Crystal, Case, Functional, Remark, Atoms-in-molecules (AIM) charge on F in the ground state [e], "Final-state partial charge on F from Bader analysis, including the charge of the core hole [e]", Bader electrons gained by the adsorbate upon core-hole creation (overestimates the charge transfer), max–min spread in initial-state F 1s chemical shifts among like atoms [eV]
H-terminated Si(100)-(2×1) (one H per dimer atom), "F atom (in C5H3F6O2; bonded to C; one of 6 alike) of reacted hexafluoroacetylacetone (enol) (turned into C5H3F6O2 (with H from the slab, on Si)), coverage 0.85 per nm²", r2SCAN on r2SCAN+rVV10 geometries, other products may be lower, -0.66, 0.08, 0.06, 0.48